First-principles data

When monoclinic Cu$_{2}$V$_{2}$Mo$_{7}$S$_{18}$ in C2/m is calculated with r2SCAN, the shear modulus is 40 GPa and the Young's modulus is 100 GPa.

When tetragonal Si$_{41}$C$_{39}$ in P$\bar{4}$ is calculated with r2SCAN, the shear modulus is 195 GPa and the Young's modulus is 453 GPa.

When rhombohedral MgHf$_{2}$N$_{2}$Se$_{2}$ in R$\bar{3}$m is calculated with r2SCAN+rVV10, the shear modulus is 76 GPa and the Young's modulus is 191 GPa.

We ran r2SCAN+rVV10 on tetragonal Rb$_{2}$KMg$_{2}$F$_{7}$ in I4/mmm and found that its shear modulus is 29 GPa and its Young's modulus is 75 GPa.

We ran r2SCAN on hexagonal Mg$_{32}$TeSe$_{25}$S$_{6}$ in P$\bar{6}$m2 and found that its shear modulus is 38 GPa and its Young's modulus is 96 GPa.

When rhombohedral ScHfAsS$_{2}$ in R$\bar{3}$m is calculated with r2SCAN+D4, the shear modulus is 25 GPa and the Young's modulus is 61 GPa.

When hexagonal AuReN$_{2}$ in P6$_{3}$/mmc is calculated with PBEsol, the shear modulus is 115 GPa and the Young's modulus is 303 GPa.

When hexagonal Ba$_{2}$Mg$_{2}$CuP$_{3}$ in P6$_{3}$/mmc is calculated with r2SCAN+rVV10, the shear modulus is 41 GPa and the Young's modulus is 100 GPa.

When IrB2 in Pmmn is calculated with r2SCAN, the shear modulus is 107 GPa and the Young's modulus is 286 GPa.

When tetragonal Ti$_{6}$Ni$_{17}$Ge$_{7}$ in I4mm is calculated with r2SCAN, the shear modulus is 84 GPa and the Young's modulus is 221 GPa.

We ran r2SCAN on cubic Li$_{12}$SiCl$_{16}$ in I$\bar{4}$3m and found that its shear modulus is 14 GPa and its Young's modulus is 34 GPa.

We ran r2SCAN+U+rVV10 on triclinic NaCa$_{6}$MnW$_{8}$O$_{32}$ in P1 and found that its shear modulus is 33 GPa and its Young's modulus is 86 GPa.

We ran r2SCAN+rVV10 on orthorhombic Ba$_{3}$GeO in Pnma and found that its shear modulus is 23 GPa and its Young's modulus is 59 GPa.

When Y2Rh2Si in C2/c is calculated with r2SCAN, the shear modulus is 33 GPa and the Young's modulus is 89 GPa.

When rhombohedral Hf$_{6}$Pd$_{2}$CuAl$_{3}$ in R$\bar{3}$m is calculated with r2SCAN, the shear modulus is 49 GPa and the Young's modulus is 132 GPa.

We ran r2SCAN+rVV10 on B3ON2F in Pnma and found that its shear modulus is 34 GPa and its Young's modulus is 84 GPa.